{"compound": "calcium indium sulfide Ca₂In₂S₅", "space_group": "No. 164", "method": "r2SCAN+rVV10", "ΔEf [eV atom⁻¹]": -1.49}
{"compound": "rhodium gallium silicide Rh₄GaSi₃", "space_group": "No. 6", "method": "r2SCAN", "ΔEf [eV atom⁻¹]": -0.77}
{"compound": "magnesium gallium nitride Mg₃GaN", "space_group": "No. 221", "method": "HSE06", "ΔEf [eV atom⁻¹]": -0.36}
{"compound": "lanthanum nitride La₂N", "space_group": "No. 166", "method": "r2SCAN", "ΔEf [eV atom⁻¹]": -1.01}
{"compound": "calcium bismuth oxide Ca₇Bi₃O₂", "space_group": "No. 65", "method": "r2SCAN+rVV10", "ΔEf [eV atom⁻¹]": -1.70}
{"compound": "Sc-Os-Pt compound Sc₈OsPt₂", "space_group": "No. 12", "method": "r2SCAN", "ΔEf [eV atom⁻¹]": -0.71}
{"compound": "Er2InTe", "space_group": "Cmcm", "method": "r2SCAN", "ΔEf [eV atom⁻¹]": -1.07}
{"compound": "magnesium mercury zinc telluride Mg₈HgZn₃Te₁₂", "space_group": "No. 1", "method": "r2SCAN+rVV10", "ΔEf [eV atom⁻¹]": -0.82}
{"compound": "cubic BaTiO3", "space_group": "Pm-3m", "measured": "BaTiO3 (P4mm): formation enthalpy = -1659.8 kJ/mol (298 K)", "method": "r2SCAN", "ΔEf [eV atom⁻¹]": -3.40}
{"compound": "manganese chromium telluride MnCr₂Te₄", "space_group": "No. 12", "method": "r2SCAN+rVV10", "ΔEf [eV atom⁻¹]": -0.48}
{"compound": "HoHCl2", "space_group": "P63/mmc", "method": "r2SCAN+rVV10", "ΔEf [eV atom⁻¹]": -2.11}
{"compound": "Tm-Ni-Zn compound TmNi₃Zn₉", "space_group": "No. 12", "method": "r2SCAN", "ΔEf [eV atom⁻¹]": -0.29}
{"compound": "Na5SbO5", "space_group": "C2/m", "method": "r2SCAN", "ΔEf [eV atom⁻¹]": -1.71}
{"compound": "Ti-Co-Bi compound Ti₄CoBi₂", "space_group": "No. 140", "method": "r2SCAN+rVV10", "ΔEf [eV atom⁻¹]": -0.34}
{"compound": "barium calcium lead oxide BaCa₃Pb₂O₈", "space_group": "No. 6", "method": "r2SCAN", "ΔEf [eV atom⁻¹]": -2.29}
{"compound": "Hf7Ti16IrO48", "space_group": "P1", "method": "r2SCAN", "ΔEf [eV atom⁻¹]": -3.32}